Calculated properties

Hf1 Sb2 (P4/nmm) by r2SCAN meta-GGA -> interband contribution to ε<sub>2</sub> at 3 eV 18, interband contribution to ε<sub>2</sub> at 5 eV 11
Ag9 Zr1 (C2/m) by r2SCAN meta-GGA -> L* (CIELAB colour) 84, a* 0.00, colour coordinate b* -2, CIELAB chroma C* 2
Ac1 Mn1 O6 Te1 (Cc) by r2SCAN+U -> electron band mass 4.90 mₑ
Ba1 F8 Fe2 (C2) by r2SCAN+U -> 44 component of the elastic stiffness tensor in Voigt notation 38.3 GPa, 55 component of the elastic stiffness tensor in Voigt notation 28.3 GPa, 66 component of the elastic stiffness tensor in Voigt notation 32.2 GPa, 15 component of the elastic stiffness tensor in Voigt notation -15.7 GPa, 25 component of the elastic stiffness tensor in Voigt notation -12.2 GPa, 35 component of the elastic stiffness tensor in Voigt notation 3.2 GPa
Co1 Mn1 Ta4 (I422) by r2SCAN meta-GGA -> EFG V<sub>zz</sub> (Ta) 9.39 ×10²¹ V/m², Ta quadrupolar asymmetry parameter η<sub>Q</sub> 0.18, absolute value of eQV_zz/h at the tantalum nucleus 720 MHz, position of the highest-frequency peak in the tantalum NQR spectrum 154 MHz, EFG V<sub>zz</sub> (Mn) -1.13 ×10²¹ V/m², Mn quadrupolar asymmetry parameter η<sub>Q</sub> 0.00
O3 Sn1 Sr1 (P4/mbm) by r2SCAN with spin–orbit coupling -> spin splitting of the valence band 0.00 meV, spin-splitting coefficient α<sub>VB</sub> 0.00 eV Å, conduction-band spin splitting 0.00 meV, spin-splitting coefficient α for conduction electrons 0.00 eV Å
Ba1 Pd1 Si3 (I4mm) by r2SCAN meta-GGA -> absolute value of eQV_zz/h at the palladium nucleus 17.7 MHz, position of the highest-frequency peak in the palladium NQR spectrum 5.30 MHz
As3 Br1 Hg2 (C2/c) by r2SCAN+rVV10 -> B/G 2.34, longitudinal sound velocity 3.11 km s⁻¹, transverse speed of sound 1.62 km s⁻¹, average acoustic velocity 1.81 km s⁻¹, Debye characteristic temperature 184 K, lower limit of lattice thermal conductivity 0.41 W m-1 K-1
Sc1 Te4 Y3 (Cmmm) by r2SCAN+rVV10 -> centroid of the occupied Te 5p PDOS (E<sub>F</sub> = 0) -4.70 eV
Ba1 C2 K2 O6 (R-3m) by HSE06 hybrid DFT -> computed min. direct gap 5.04 eV, computed E<sub>g</sub> (with SOC) 5.04 eV
Ru2Be3 (P4/mbm) by r2SCAN meta-GGA -> 4d-projected electron count per Ru site in the occupied bands 7.2, centroid of the occupied Ru 4d PDOS (E<sub>F</sub> = 0) -3.08 eV
AgHgSe (C2/m) by r2SCAN+rVV10 -> mean atomic volume 25 Å³/atom
Au1 Co8 (I4/mmm) by r2SCAN meta-GGA -> L* (CIELAB colour) 85, a* 0.00, colour coordinate b* 4, CIELAB chroma C* 4
Ga4 Ir1 Pt1 Sc2 (Amm2) by r2SCAN meta-GGA -> real part ε<sub>1</sub> of the complex permittivity for 633 nm light -3.4, imaginary relative permittivity (2nk) at 633 nm 20
Ag6 Al1 Sn1 (P4/mmm) by r2SCAN meta-GGA -> EFG V<sub>zz</sub> (Al) -0.13 ×10²¹ V/m², Al quadrupolar asymmetry parameter η<sub>Q</sub> 0.00, absolute value of eQV_zz/h at the aluminum nucleus 0.471 MHz, position of the highest-frequency peak in the aluminum NQR spectrum 0.141 MHz, EFG V<sub>zz</sub> (Sn) 1.90 ×10²¹ V/m², Sn quadrupolar asymmetry parameter η<sub>Q</sub> 0.00
F4 In2 Zn1 (I4/mmm) by r2SCAN meta-GGA -> formation energy relative to the convex hull 107 meV/atom, cohesive energy per atom 3.47 eV per atom, density ρ 5.25 g/cm^3